Calculated properties

According to r²SCAN, In2 O2 Y5 (Imma, No. 74) has a colour parameter L* of 73, a CIELAB a* of 1, a b* (CIELAB color) of 3 and a CIELAB chroma of 4. At the r²SCAN level, ordered SrGa1.5Al0.5 (P-6m2, No. 187) shows an ε_2^inter(0.5 eV) of 18, an ε_2^inter(0.75 eV) of 20, an ε_2^inter(1 eV) of 16, an ε_2^inter(1.25 eV) of 10, an ε_2^inter(1.5 eV) of 21 and an ε_2^inter(2 eV) of 12.